First-principles data

r2SCAN ΔSCF run on cubic indium oxide, Si atom occupying an In lattice site paired with the O self-interstitial (Si_In–O_i), charge +1, on the In site with 6 O at 2.13 to 2.23 Å, atom: Si with 5 O at 1.70 to 1.93 Å, part of the defect (remark: such values missed their lab check; the frozen core may make Si's shifts 10 to 20% too large) finished: Si 2p XPS chemical shift vs. Si on the In site (q = +1) = -0.12 eV, initial-state contribution to the Si 2p core-level shift relative to substitutional Si on the In site in charge state +1 = -0.31 eV, Si 2p XPS shift due to final-state effects (referenced to silicon substituting for indium in the +1 charge state) = 0.19 eV
HSE06 run on alpha-alumina, vacant O site (Va_O), charge +1, spin 1/2, about C2 symmetry, nucleus: O with 4 Al at 1.84 to 1.99 Å, 1.84 Å from the atom with the most spin, mean of 2 alike finished: smallest-magnitude principal value of the ¹⁷O hyperfine tensor = -7.58 MHz, ¹⁷O HFC principal value A_ii (second largest in magnitude) = -7.61 MHz, ¹⁷O principal hyperfine coupling constant (largest in magnitude) = -14.1 MHz, core correction A_1c to the ¹⁷O Fermi-contact hyperfine coupling = 1.44 MHz
PBE0-D3(BJ)//ωB97X-D3(BJ) run on polar dissociation of an isolated ZnHF molecule to ZnH⁺ and F⁻ by electron impact (remark: not checked against measurements) finished: thermodynamic threshold (T = 0 K) = 10.01 eV
harmonic transition-state theory on RPBE//rev-vdW-DF2 run on reaction Al(acac)* → Al* + acac* on Al/Sc-terminated Al3Sc(111), acac: acetylacetonate (remark: DFT didn't follow the whole path) finished: log10(k_f/s⁻¹) at 200 °C = -6.0, log10(k_f/s⁻¹) at 300 °C = -3.0, log10(k_f/s⁻¹) at 400 °C = -0.8, log10 of the reverse rate coefficient in s⁻¹ per surface site at 300 °C, for unit coverages of the reacting species = 0.7